Simulation summary

wurtzite AlN in #186 (shear strain of +3.6% between the [0001] and [1-100] directions) was studied in r2SCAN+D3(BJ)-ATM, where its energy relative to the unstrained cell equals 5.165 meV/atom and its shear stress equals 4.446 GPa. NiZnTe2 in #160 was studied in r2SCAN+rVV10, where its density of states within about 0.2 eV of the Fermi level equals 0.748 states/eV per atom and its mean Fermi velocity equals 4.723 10⁵ m/s. ErNiP in #194 was studied in GGA-PBE, where its volume equals 17 Å³/atom. HfTi7Si8 in Pmmm (-0.8% uniaxial strain along [010]) was studied in PET-MAD-S 1.6 (machine-learned potential), where its volume equals 15 Å³/atom.